First-principles data

PBEsol ΔSCF on r²SCAN+rVV10 geometries run on NH2/H-terminated AlN(10-10) (one NH2 on each top-layer Al, one H on each top-layer N), C atom (in CH3AlCl; bonded to 3 H and Al) of the adsorbed product of the step N-H* + AlMe2Cl → N-AlMeCl* + CH4, θ = 1.08 nm⁻² (remark: its lab check passed, but had no case like this; the product may have lower forms) finished: C 1s binding energy (referenced to the vacuum level of the adsorbate-free surface, calibrated to one measured line) = 287.90 eV
DFT (r2SCAN) run on indium gallium zinc oxide (InGaZnO4) (P2/m, no. 10), P(O) center, ordered cation arrangement, at the O site with 2 Ga and 2 Zn nearest neighbours, mean distance 2.03 Å, net magnetization 1 μB in charge state 0 and 0 μB in charge state -1, metastable structure in charge state -1 (remark: one charge is never the lowest (negative U); such values missed their lab check) finished: spectral width of the emission at T = 0 K (h⁺ capture, initial q = -1) = 0.38 eV
RPBE//r²SCAN+rVV10 run on bare (0001) face of ruthenium, H2O adsorbed on a full inhibitor layer of methoxytrimethylsilane (bound by SiMe3(OMe) → SiC4H11O* + ½ H2; 2.5 per nm²), supercell area of 1.57 nm² (remark: r2SCAN+rVV10 missed its lab check on layers' densities and losses; includes a rearrangement of the surface; some of the layer's molecules broke further as it was packed) finished: ΔE_ads for the molecularly adsorbed state (negative = stable) = 0.20 eV
DFT (PBEsol) run on a single Cu adatom on Cu(100) with Si in a quarter of its top layer (remark: not checked against measurements; the added element's arrangement is assumed) finished: lowest-barrier direction's hop activation energy = 0.843 eV, activation energy for adatom exchange with a surface atom = 0.315 eV
r²SCAN+rVV10//rev-vdW-DF2 run on reaction Ir(MeCp)(chd)(g) → Ir(s) + chd(g) + 17/18 cyclo[C(CH2)CHCHCHCH](g) + 1/3 CH4(g), chd: 1,3-cyclohexadiene (remark: this method missed its lab check, putting depositions too far uphill) finished: electronic contribution to the reaction energy = 0.55 eV, ΔG at 200 °C with each gas at 1 bar = -0.61 eV, ΔG at 300 °C with each gas at 1 bar = -0.82 eV, ΔG at 400 °C with each gas at 1 bar = -1.04 eV
RPBE//r²SCAN+rVV10 run on F-covered diamond(100) at 19.8 F atoms/nm², starting from the clean (2×1) symmetric-dimer surface, reaction HF(g) → F(surface) + 1/2 H2(g), cell area 1.01 nm² (remark: r2SCAN+rVV10 missed its lab check on metals; a rebuilt layer, which a real surface needn't reach; r2SCAN+rVV10's magnetism here may be an artefact; this coverage is unstable against its neighbours, or a lower structure was missed) finished: cumulative average reaction energy up to this coverage, starting from zero = 0.10 eV
DFT (r2SCAN) run on amorphous In-Ga-Zn-O (In:Ga:Zn = 4:2:3), In atom (with a share of the trapped electrons; neighbours O at 2.16, 2.22 and 2.26 Å; H at 2.28 Å; nearest metal In at 2.80 Å; 1.71 Å from the defect) at an O vacancy holding one H (charge -1; as H on metal; the missing O was bonded to 2 In and 1 Zn; nearest metals In at 1.7 Å, In at 2.1 Å, Zn at 2.1 Å, In at 3.4 Å and In at 3.5 Å) (remark: a learned potential made the glass; metals trap two of the electrons, and in HSE06 such forms are almost never as stable as charge +1) finished: gain ΔNs in sphere-integrated s-state occupation, referenced to the same atom in the defect-free system = 0.17
RPBE//r²SCAN+rVV10 run on SiO2(0001) (α-quartz, bare, siloxane termination), reaction BCl3 → BCl2* + Cl* (dissociative adsorption), simulation cell of area 1.44 nm² (remark: not checked against measurements; may be largely strain) finished: reaction energy ΔE (separated reactants → product) = 3.98 eV
r²SCAN-D4//ωB97X-D3(BJ) run on dissociation of an isolated HOCH2CH2OH molecule into HOCHCH2OH and H⁻ upon capture of a free electron, parent molecule: ethylene glycol (remark: not checked against measurements) finished: 0 K thermochemical threshold energy = 3.06 eV
one-shot HSE06 on r²SCAN+rVV10 orbitals and geometries run on freestanding anatase-phase (I41/amd) TiO2 nanosheet with (112) faces and 6 cation layers, 1 × (O → 2 F) per face per cell, cell area 29 Å² (remark: not checked against measurements; one-shot gaps come out too wide in this compound; the k-mesh can miss a band edge) finished: electron affinity averaged over both surfaces = 5.16 eV, theoretical Eg (counting any surface states) = 4.30 eV
optB88-vdW//rev-vdW-DF2 run on N2H4* decomposition to 2 NH2* on the (110) surface of molybdenum already carrying 1.7 cyclopentadienyl (Cp) groups per square nanometer, 1.75 nm² cell (remark: the same calculation in rev-vdW-DF2 missed its lab check on clean surfaces' barriers) finished: forward barrier Ea,fwd, referenced to the adsorbed reactant = 0.19 eV, reverse Ea relative to isolated adsorbed products = 3.02 eV
transition-state theory on rev-vdW-DF2//r²SCAN+rVV10 run on Si(100)-(2×1), with one H on each dimer atom, reaction [C4H9O3P]H* + MoCl5 → [C4H9O3P]MoCl4* + HCl at a full inhibitor layer of butylphosphonic acid (bound by BuPO3H2 + H* → PC4H10O3* + H2; 5.1 per nm²), less one molecule per cell,, 1.18 nm² cell, gas at 10 Pa (remark: not checked against measurements; from a constrained structure, not a true saddle; the true top may be higher; with estimated vibrations) finished: activation energy for reaction out of the adsorbed state from the Arrhenius equation at 400 °C = 0.85 eV, base-10 logarithm of the unimolecular rate constant from the adsorbed state in s⁻¹ at 400 °C = 6.4, log10 γ (γ = reaction probability per collision) at 400 °C = -6.5
PBEsol ΔSCF on r²SCAN geometries run on monoclinic hafnium(IV) oxide (P21/c, no. 14), N(O)–C(O), charge +3, on the O site with 3 Hf at 2.04 to 2.14 Å, atom: Hf with 5 O at 2.00 to 2.11 Å, 1 N at 2.33 Å and 1 C at 2.47 Å, 2.3 Å from the defect (remark: such values missed their lab check, which had only other elements; the frozen core may make Hf's shifts 10 to 20% too large) finished: Hf 4f XPS chemical shift relative to the defect-free host = 0.91 eV
DFT (PBEsol) run on 4H-carborundum, Bi–vacancy pair moving on the Si sublattice, path: the lowest for long-range travel within one plane, charge -2 (remark: a rival form or path lies close; the supercell may bias an open shell's anisotropy; not checked against measurements) finished: lowest principal value of the elastic dipole difference, saddle point minus orientation-averaged ground state (positive = expansive) = -11.6 eV, ΔP2 (ΔP1 ≤ ΔP2 ≤ ΔP3), principal values of the saddle-point elastic dipole minus the orientation-averaged ground-state dipole, positive = expansive = 13.3 eV, largest principal value of the saddle-point elastic dipole tensor relative to the orientationally averaged ground-state dipole tensor (positive for lattice expansion) = 33.0 eV
ωB97M-V//ωB97X-D3(BJ) run on gaseous GeCl3(OSiH3), name: trichloro(siloxy)germane finished: ΔE for anion relaxation from the neutral equilibrium structure = -1.51 eV
rev-vdW-DF2 run on Co(CH2CHCH2)(CO)3 adsorbate on the CoSi(100) slab with mixed Co–Si termination and a pre-existing adlayer of 3.8 CO units per nm², A = 1.56 nm² finished: maximum C-C bond length within the adsorbate = 1.45 Å, longest C-O bond length in the adsorbate = 1.27 Å
rev-vdW-DF2 on r²SCAN+rVV10 geometries run on single W atom on freestanding pristine monolayer 1T-PtS2 (remark: the same calculation in r2SCAN+rVV10 missed its lab check; may not be converged) finished: depth of the deepest binding site below the free-atom energy (positive if bound) = 6.46 eV, energy of the transition state for crossing the sheet, with the free atom as zero = -4.69 eV
r²SCAN-D4//ωB97X-D3(BJ) run on gaseous ZrH2Cl⁻, triplet, anion of: chlorodihydridozirconium (remark: the singlet is spin-contaminated, so the true gap may differ much; a ground state's spin is unsure) finished: relative electronic energy of the singlet (triplet = 0) = 0.08 eV
PBEsol ΔSCF on r²SCAN+rVV10 geometries run on non-crystalline Al2O3 carrying 7.2 OH per nm² of surface, Cl atom (bonded to Al of the surface) of reacted HCl (split into Cl (on Al) and H (on O)), θ = 0.90 nm⁻² (remark: not checked against measurements; one small patch, and a learned potential made the glass; the surface is metastable, as it has a lower form; other products may be lower) finished: Cl 2p3/2 binding energy shift relative to Cl bonded to H in gas-phase HCl = -3.32 eV
ωB97M-V/SMD//B3LYP-D4 run on aqueous oxidation of the Si-H bond of Si(SiH3)(PH2)(OH)-H (a cluster model of silicon with phosphorus) by H2O2, microsolvated by 3 additional H2O, etchant at 1 M, multistep oxidative route, not the lowest identified (remark: this method missed its lab check; probably too high, as this functional overestimates saddles with a long O-O bond) finished: ΔG‡ at 25 °C (maximum rise in G from the reactants or any prior minimum) = 132.2 kJ mol⁻¹
r²SCAN+rVV10 run on zero-bias (short-circuit) FE-Hf0.5Zr0.5O2(001) (Pca2_1) capacitor with two NiO2-terminated LaNiO3(001) contacts, 8 cation planes thick, ordered alloy, cubic perovskite LaNiO3 strained to fit the film, abrupt single-domain model, polarization counted from cubic fluorite (remark: not checked against measurements; the electrode is strained by up to 6.2%; an electrode reconstructed) finished: εzz at the film center (relative to bulk at the same in-plane lattice) = 0.0 %
optB86b-vdW on r²SCAN geometries run on titanium(IV) carbide (TiC) (Fm-3m, no. 225), Zn diffusion by exchange with a vacancy, substituting for C, as a complex with a vacant C site (remark: not checked against measurements) finished: impurity–vacancy binding energy (positive if attractive) = 0.10 eV
rev-vdW-DF2 run on SiH2Cl on the mixed cobalt/silicon-terminated CoSi2 (110) surface (remark: this method missed its lab check) finished: formation energy (gas-phase references: SiH4, HCl, H2) = -1.85 eV
optB88-vdW//rev-vdW-DF2 run on HF on the mixed aluminum/rhodium-terminated RhAl (110) surface (remark: the same calculation in rev-vdW-DF2 missed its lab check on binding energies) finished: G_ads (harmonic), 10 Pa, 200 °C = 0.65 eV, G_ads (harmonic), 10 Pa, 300 °C = 0.83 eV, G_ads (harmonic), 10 Pa, 400 °C = 1.01 eV